* ordered Cd0.5Zn0.5S0.5Se0.5 (space group No. 156): GGA-PBE formation energy per atom -0.63 eV atom⁻¹
* orthorhombic SrCuO2: GGA-PBE N(E) within ~0.2 eV of EF 0.177 states/eV per atom
* cubic spinel cadmium indate: GGA-PBE (remark: without LO-TO splitting) top zone-centre optical mode 559 cm-1
* Ta5MoN6 (space group P-6m2): PET-OMat-S (machine-learned potential) cell volume per atom 10.8 Å3/atom